compound  case  functional  remark  ¹⁷O quadrupolar coupling constant C_Q [MHz]  η (EFG)
InGaZnO4 (amorphous, low density, 5.24 g/cm³)  O atom (bonded to 3 In; 3.78 Å from the defect) at interstitial H (charge -1; as H on metal; nearest metals Ga at 1.6 Å, In at 2.7 Å, Ga at 2.7 Å, Ga at 2.9 Å and Zn at 2.9 Å)  r²SCAN  such values missed their lab check; a learned potential made the glass; usually not the lowest form at this charge  5.36  0.55